Simulation summary

r2SCAN predicts that perovskite gadolinium orthogallate has a density of 8.11 g/cm³, an energy above competing phases of 24 meV/atom and a cohesive energy of 5.99 eV/atom.